{"compound": "ScGaN2", "space_group": "R-3m", "method": "PBEsol", "enthalpy of formation [eV/atom]": -1.1}
{"compound": "RbICl2", "space_group": "R-3m, rhombohedral", "method": "PBEsol", "Debye temperature from elastic constants [K]": 122.0}